When tetragonal As2Ir2Th (space group P4/nmm) is calculated with r²SCAN, the computed bandgap energy is 0.00 eV.

We ran r2SCAN+U on monoclinic Cl3CrIn (space group C2/c) and found that its computed bandgap energy is 0.69 eV.